compound  symmetry  functional  RI  birefringence Δn
Li$_{2}$ZnF$_{4}$  I$\bar{4}$2m, no. 121  r²SCAN, of the electrons alone, at long wavelengths  1.387  0.028
NaSrBrCl2  P63mc  r²SCAN, of the electrons alone, at long wavelengths  1.596  0.001